{"compound": "niobium dioxide fluoride (NbO2F)", "space_group": "P2_12_12_1", "method": "r²SCAN shifted to the HSE06 gap", "onset of direct absorption at 1 per μm [eV]": 4.47, "calculated onset above band gap [eV]": 0.10, "onset of direct absorption at 10 per μm [eV]": 4.53, "direct absorption at 589 nm [per μm]": 0.00, "efficiency of an ideal solar cell 0.5 μm thick by direct absorption [%]": 0.0}